Sc6CoPtCu4 (C2/m, monoclinic)
functional: HSE06
formation energy: -0.45 eV per atom